r²SCAN predicts that an O atom (bonded to 1 In, 1 Ga and 2 Zn; 2.86 Å from the defect) at an O vacancy holding one H (charge +1; as H on metal; the missing O was bonded to 3 Ga; nearest metals Ga at 1.9 Å, Ga at 2.3 Å, Ga at 2.3 Å, Zn at 2.5 Å and Ga at 3.4 Å) in amorphous multicomponent oxide with In, Ga and Zn cations in a mole ratio of 1:2:1 (remark: not checked against measurements; a learned potential made the glass; without the cell's charged background, about 0.2 eV higher per unit of positive charge; with the core hole its sign may differ) has an initial-state O 1s core-level shift (CLS) from the mean O binding energy in the defect-free film of 0.32 eV and an initial-state oxygen 1s core-electron binding energy minus that of the same atom without the defect of 0.20 eV. r²SCAN+rVV10//rev-vdW-DF2 gives the reaction hfac* + HCOOH* → Hhfac* + HCOO* on Cu(111) (Hhfac: hexafluoroacetylacetone (enol), hfac: hexafluoroacetylacetonate) (remark: not checked against measurements) a reaction energy E$_{rxn}$, non-interacting separate adsorbates of -0.07 eV. r²SCAN+rVV10 gives the reaction HfCpCl3 → C5H4Cl3Hf* + H* (by C-H scission; HfCpCl3 = trichloro(cyclopentadienyl)hafnium) at a full inhibitor layer of aniline (bound by aniline → C6H6N* + ½ H2; 1.9 per nm²) on clean Ru(0001) surface (1.57 nm² supercell) (remark: not checked against measurements) a transition-state energy relative to the separated reactants of -1.44 eV, a ΔE‡ (from the adsorbed state) of 1.12 eV, an inhibitor-induced shift in transition-state energy (inhibited minus uninhibited surface, each at its best site) of 1.07 eV and a final-state energy with products adsorbed, relative to reactants at infinite separation of -1.95 eV. HSE06 on r²SCAN+rVV10 geometries predicts that antipolar o-Hf$_{0.5}$Zr$_{0.5}$O$_2$ (Pbca) with Si substituted at 6.25% of the cation sites (in-plane lattice fixed to the polar phase's (001) plane at -3% biaxial strain, most stable orientation of this phase, one Hf$_{15}$Zr$_{15}$Si$_2$O$_{64}$ special quasirandom structure) (remark: not checked against measurements) has a calculated energy band gap (counting any defect levels) of 5.27 eV. PBEsol ΔSCF on r²SCAN+rVV10 geometries predicts that a surface Hf atom (bonded to 6 O, and to O of the adsorbate; 1.1 Å below the adsorbate-free surface's top heavy atom) beside the adsorbed product of the step O-Hf(NEtMe)3* + H2O → O-Hf(NEtMe)2(OH)* + HNEtMe (earlier: Hf(NEtMe)4 binds at O-H and loses NEtMe as HNEtMe) on hydroxylated monoclinic HfO2(001), with 7.6 bridging OH per nm² (coverage 0.95 per nm²) (remark: its lab check passed, but had no case like this; the product may have lower forms; less sure for a transition metal in a compound) has a XPS chemical shift of Hf 4f7/2 from the substrate component of -0.10 eV. HSE predicts that an O vacancy with one H inside, in amorphous InZnO (cation ratio In:Zn = 5:1) (averaged across sites) (remark: a learned potential made the glass; not checked against measurements) has a reaction energy per H for filling the vacancy from H$_2$ gas (negative = favorable), charge state +2 when empty and +1 when filled, Fermi level at the CBM of 0.01 eV and a reaction energy per H for filling the vacancy from H$_2$ gas (negative = favorable), charge state 0 when empty and +1 when filled, Fermi level at the CBM of -0.86 eV. transition-state theory on ωB97M-V//PBE0-D3(BJ) gives the gas-phase reaction TiCl3(NEt2) → TiHCl3 + EtN=CHMe (remark: not checked against measurements; the saddle lies below the separated products) a decadic logarithm of k∞ in s⁻¹ at a temperature of 200 °C of -8.4, a decadic logarithm of k∞ in s⁻¹ at a temperature of 300 °C of -4.6 and a decadic logarithm of k∞ in s⁻¹ at a temperature of 400 °C of -2.0. HSE06 on r²SCAN geometries gives an In atom (bonded to 4 O; to 5 O without the defect; 2.44 Å from the defect) at an O vacancy holding one H (charge +1; as H on metal; the missing O was bonded to 1 In, 2 Ga and 1 Zn; nearest metals Ga at 2.0 Å, Ga at 2.0 Å, Zn at 2.1 Å, In at 2.4 Å and Zn at 3.7 Å) in amorphous InGaZnO$_4$ with a low mass density of 5.24 g cm⁻³ (remark: such values missed their lab check, which had only other elements; a learned potential made the glass; the structure isn't a minimum in HSE06) a ¹¹⁵In quadrupolar coupling constant C_Q of -283 MHz. RPBE//rev-vdW-DF2 predicts that the reaction MoNI* → MoN* + I* on Mo/N-terminated β-Mo2N(001) (remark: the top lies below the separated reactants or products) has a reaction barrier measured from the adsorbed reactant of 0.33 eV. B2GP-PLYP-D3(BJ)//ωB97X-D3(BJ) gives the gas-phase dissociative ionization e⁻ + Co(C2Me2)(CO)(NO) → Co(C2Me2)(NO) + CO⁺ + 2 e⁻ (C2Me2: 2-butyne) (remark: not checked against measurements) a thermodynamic threshold energy at 0 K of 15.68 eV. r²SCAN+rVV10 gives a C atom (in C3H9Si; bonded to 3 H and Si; C-Si 1.89 Å; one of 2 alike) of reacted SiMe3Cl (split into C3H9Si (on Ta) and Cl (on Ta)) on TaN(100) (cubic, clean, distorted) (areal coverage of 0.65 per square nanometer) (remark: the thin slab distorts; the surface is metastable, as it has a lower form; other products may be lower) a shortest C–H bond length of 1.09 Å, a largest bonded C–H distance of 1.10 Å and a height above the topmost non-hydrogen atom of the adsorbate-free surface of 3.0 Å. RPBE//r²SCAN+rVV10 gives the reaction PH3(g) → PH2* + H* (dissociative adsorption) at two neighbouring rebonded atoms at a step's foot (bare Si and bare Si) on Si(001)-(2×1):H surface with SB steps of the rebonded type, bare only at the reaction site (4.73 nm² surface cell) (remark: r2SCAN+rVV10 missed its lab check on barriers) a transition-state energy relative to the adsorbed state of 0.06 eV, a transition-state energy relative to the separated reactants of -0.57 eV and an activation energy for the back reaction of 1.60 eV.